crystal & space group & system & functional & result \\
\hline
tetragonal Ni$_4$Cu & I4/m, tetragonal & - & r2SCAN & states at the Fermi level per eV per atom of its element (Ni 3d) 1.00; states at the Fermi level per eV per atom of its element (Cu 3d) 0.25 \\
triclinic MgHg$_2$Cl$_6$ & P$\bar{1}$, triclinic & - & HSE06 & calculated band gap 3.79 eV \\
orthorhombic NaAcTi$_2$O$_6$ & Imm2, orthorhombic & - & r2SCAN & energy above hull 14 meV/atom; cohesive energy 6.42 eV/atom; density 6.16 g/cm³; formation energy with spin-orbit coupling -3.313 eV/atom \\
rhombohedral Ca$_4$Ag$_2$AuIn & R$\bar{3}$m, rhombohedral & - & r2SCAN & nearest neighbours (Ca–Au) 3.07 Å; nearest neighbours (Ca–Ag) 3.12 Å; nearest neighbours (Ca–In) 3.25 Å \\
monoclinic C$_{12}$H$_{12}$N$_2$O$_4$S$_2$ & C2/c, monoclinic & - & r²SCAN+rVV10 & quadrupole coupling size (S) 35.0 MHz; highest NQR line (S) 19.0 MHz \\
full-Heusler Ni$_2$ZrGa & - & - & r2SCAN & electrons per atom (filled shells, Ni 3d) 8.8; band centre from the Fermi level (filled shells, Ni 3d) -2.13 eV; electrons per atom (filled shells, Zr 4d) 3.2; band centre from the Fermi level (filled shells, Zr 4d) -2.95 eV; electrons per atom (filled shells, Ga 4s) 1.2; band centre from the Fermi level (filled shells, Ga 4s) -7.50 eV \\
rhombohedral Mg$_3$IrZn$_8$ & R3m, rhombohedral & - & r2SCAN & nearest neighbours (Zn–Zn) 2.47 Å; nearest neighbours (Mg–Zn) 2.80 Å; nearest neighbours (Ir–Zn) 2.87 Å \\
rhombohedral Fr$_2$NaAl$_3$F$_{12}$ & R$\bar{3}$m, rhombohedral & - & r²SCAN shifted to the HSE06 gap & refractive index at long wavelengths 1.45; electronic permittivity 2.11; refractive index at 589 nm 1.46; birefringence at long wavelengths 0.003; birefringence at 589 nm 0.003; Abbe number 110 \\
monoclinic Sr$_2$YbNbO$_6$ & P2$_1$/c, monoclinic & - & r2SCAN & field gradient Vzz (Sr) -4.52 ×10²¹ V/m²; field gradient's asymmetry (Sr) 0.31; quadrupole coupling size (Sr) 33.4 MHz; highest NQR line (Sr) 5.52 MHz; field gradient Vzz (Nb) 1.30 ×10²¹ V/m²; field gradient's asymmetry (Nb) 0.79 \\
rhombohedral MnAu$_6$Zn$_8$ & R$\bar{3}$, rhombohedral & - & r2SCAN & elastic constant (C11) 142 GPa; elastic constant (C12) 91.0 GPa; elastic constant (C13) 83.3 GPa; elastic constant (C33) 176 GPa; elastic constant (C44) 15.2 GPa; elastic constant (C14) 0.6 GPa \\
tetragonal MnFe$_2$Pt & I4/mmm, tetragonal & - & r2SCAN & formation energy -0.22 eV per atom \\
monoclinic Li$_2$Sn$_5$Cl$_{12}$ & C2/m, monoclinic & - & r²SCAN+rVV10 & energy above hull 52 meV/atom; cohesive energy 3.27 eV/atom; density 3.40 g/cm³; formation energy with spin-orbit coupling -1.349 eV/atom \\
triclinic C$_7$H$_8$O$_2$S & P$\bar{1}$, triclinic & - & r²SCAN+rVV10 & electrons per atom (filled shells, C 2p) 2.7; band centre from the valence band top (filled shells, C 2p) -5.13 eV; electrons per atom (filled shells, H 1s) 0.6; band centre from the valence band top (filled shells, H 1s) -5.45 eV; electrons per atom (filled shells, O 2p) 4.4; band centre from the valence band top (filled shells, O 2p) -3.91 eV \\
monoclinic OsC$_3$O$_3$Cl$_2$ & C2/m, monoclinic & - & r²SCAN + spin-orbit coupling & valence spin splitting 0.00 meV; valence spin splitting coefficient α 0.00 eV Å; conduction spin splitting 0.00 meV; conduction spin splitting coefficient α 0.00 eV Å \\
V6AuAl & Pm-3 & - & r2SCAN & interband ε2 (0.5 eV) 82; interband ε2 (0.75 eV) 55; interband ε2 (1 eV) 45; interband ε2 (1.25 eV) 44; interband ε2 (1.5 eV) 41; interband ε2 (2 eV) 29 \\
Ba5ZnIn4 & P4/mmm & - & r2SCAN & nearest neighbours (Ba–Zn) 3.59 Å; nearest neighbours (Ba–In) 3.68 Å \\
tetragonal Ho$_2$RhIn$_8$ & P4/mmm, tetragonal & - & r2SCAN & field gradient Vzz (Rh) 0.20 ×10²¹ V/m²; field gradient's asymmetry (Rh) 0.00 \\
orthorhombic Mg$_{14}$NbSn & Amm2, orthorhombic & 119Sn Mössbauer spectroscopy & r2SCAN & isomer shift against CaSnO3 or SnO2 (Sn) 2.00 mm/s; quadrupole splitting (Sn) 1.18 mm/s; field gradient Vzz (Sn) -13.8 ×10²¹ V/m²; field gradient's asymmetry (Sn) 0.42 \\
MgGaSb & Pnma & - & r2SCAN & permittivity at 633 nm (ε1) 24; permittivity at 633 nm (ε2) 49 \\
triclinic Na$_2$H$_4$Te$_2$O$_7$ & P$\bar{1}$, triclinic & - & r2SCAN & electrons per atom (filled shells, O 2p) 5.0; band centre from the valence band top (filled shells, O 2p) -2.60 eV \\
tetragonal Zr$_2$MoSi$_2$ & P4/mbm, tetragonal & - & r2SCAN & reflectance (450 nm) 49 %; reflectance (550 nm) 52 %; reflectance (633 nm) 52 %; reflectance (650 nm) 52 % \\
orthorhombic Ta$_3$SiN & Cmcm, orthorhombic & - & r2SCAN & elastic constant (C44) 110 GPa; elastic constant (C55) 153 GPa; elastic constant (C66) 162 GPa \\
Sr2Ir4ZnGa3 & P-4m2 & - & r2SCAN & electrons per atom (filled shells, Ir 5d) 8.3; band centre from the Fermi level (filled shells, Ir 5d) -2.10 eV; electrons per atom (filled shells, Zn 3d) 10; band centre from the Fermi level (filled shells, Zn 3d) -6.93 eV; electrons per atom (filled shells, Ga 4s) 1.3; band centre from the Fermi level (filled shells, Ga 4s) -6.82 eV \\
tetragonal NaAg$_2$InF$_8$ & I422, tetragonal & - & r²SCAN shifted to the HSE06 gap & refractive index at 589 nm (across c) 1.69; refractive index at 589 nm (along c) 1.88 \\